Computed values

With DFT (r2SCAN), we obtain for a neutral oxygen monovacancy in SnCrO2 (R-3m, No. 166) (28-atom cell, from the pure elements) an energy of formation of 4.7 eV.

With DFT (r2SCAN), we obtain for MgHf2Rh4Zn (R-3m) (remark: doubtful) a density of states within about 0.4 eV of the Fermi energy of 0.254 states/eV per atom.

Calculations on SnGe5Se3S3 (Cm, No. 8) with PET-OMat-S (machine-learned potential) yield a Hill shear modulus of 19.01 GPa, an E_VRH of 48.02 GPa, a highest zone-center phonon frequency of the computed cell of 235.3 1/cm, a Hill-averaged Poisson ratio of 0.263, a longitudinal sound speed in the polycrystalline material of 3.497 km s⁻¹ and a vt (polycrystal) of 1.982 km s⁻¹.

Calculations on V2TiSi6 (C222, No. 21) with DFT (PBEsol) yield an average volume per atom of 13 Å3/atom.

Calculations on iron on the germanium site in Bi2Ge3O9 (P63/m, No. 176) (1 in 6) with r²SCAN+rVV10 yield a total spin moment ms of the cell of 4 Bohr magnetons and a largest local spin magnetic moment μ_spin of 3.052 Bohr magnetons.

Calculations on the (110) face of NbTiHfSi6 (Imm2, No. 44) (6.9 Å film) with DFT (PBEsol) yield a density of states within about 0.2 eV of the Fermi energy of 0.516 states/eV per atom.

With v2-sregTM, we obtain for the neutral hydrogen interstitial in La10Ge3As3 (P31m, No. 157) (48-atom cell) a density of states within about 0.4 eV of the Fermi energy of 0.929 states/eV per atom.

With DFT (PBEsol), we obtain for VRh2Pt (Ama2) a lowest optical-branch frequency at the BZ center (negative for an imaginary mode) of 81.55 1/cm.

Calculations on vanadium on the molybdenum site in 2H-MoTe2 (P63/mmc, No. 194) (1 in 8) with PET-OMat-S (machine-learned potential) (remark: doubtful: it includes the strain energy of another functional's geometry) yield a ΔE_sub of -0.1 eV.

With HSE06+D3(BJ), we obtain for monoclinic VTe2 (C2/m, No. 12) a net magnetic moment μ of 0.6 μ_B/atom.

With hybrid DFT (HSE06), we obtain for the (11-20) face of NiLaO6I (P312, No. 149) (5.2 Å film) a theoretical band gap Eg of 2.0 eV.

With HSE03, we obtain for ordered Cs0.5Rb0.5CuF3 (I422, No. 97) a Debye temperature (elastic) of 261.4 K.